compound  symmetry  case  functional  remark  result
XeF2 adsorbed at the bare (0001) face of β-Si3N4  -  coverage 0.67 per nm², reacted: split into Xe (on Si) and 2 × F (on Si), 2 Xe-F bonds opened  ωB97M-V//r²SCAN+rVV10  not checked against measurements; the surface is metastable, as it has a lower form  reactive adsorption energy E_ads vs. gas-phase adsorbate (more negative = stronger binding) -7.55 eV
α-cristobalite SiO2(101) with 4.9 single silanols per nm²  -  reaction O-ZnMe* + O3 → O-Zn(OOOMe)* (oxidant's insertion; following O-H* + ZnMe2 → O-ZnMe* + CH4; the grafted Zn is bonded to one O of the surface), 1.63 nm² cell  RPBE//r²SCAN+rVV10  not checked against measurements; its electronic state is in doubt; the surface has already gained unpaired spins  adsorption energy of the reactant before it reacts (negative values mean binding) 0.20 eV
amorphous In2O3  -  In atom (bonded to 6 O; 3.48 Å from the defect) at interstitial H (charge -1; as H on metal; nearest metals In at 1.8 Å, In at 2.0 Å, In at 3.1 Å, In at 3.2 Å and In at 3.2 Å)  DFT (r2SCAN)  not checked against measurements; a learned potential made the glass; usually not the lowest form at this charge; without the cell's charged background, about 0.2 eV higher per unit of positive charge; with the core hole its sign may differ  In 1s binding energy shift without final-state effects, relative to the In average in the defect-free film -0.28 eV; initial-state ΔBE(In 1s) vs. the same atom without the defect -0.06 eV
tantalum trialuminide  I4/mmm  D022 lattice held at a constant hydrostatic pressure of 8 GPa and strained in tension along [001], other stresses relaxed, stress and strain counted from the state at pressure  DFT (PBEsol)  not checked against measurements; in r2SCAN an instability sets in before the peak  ideal tensile strength (first maximum of the true stress) 40.3 GPa; engineering tensile strain at peak stress 27.5 %